Relaxed structures from a DFT study of the gas-phase protolysis SiHCl(OH)2 + H2O → SiH(OH)3 + HCl

They can include metastable forms and fragments. Learned potentials proposed many of the starting structures.

The reactants' complex (1 Cl, 5 H, 3 O and 1 Si atoms, singlet), relaxed in ωB97X-D3(BJ):
10
pbc="F F F"
O -1.031 -0.273 -0.691
H -1.875 -0.736 -0.66
Si 0.326 -1.183 -0.426
H 0.756 -1.92 -1.623
O 1.504 -0.19 0.05
H 1.217 0.615 0.525
Cl -0.174 -2.588 0.987
O -0.056 1.936 0.919
H 0.035 2.836 0.584
H -0.701 1.504 0.335
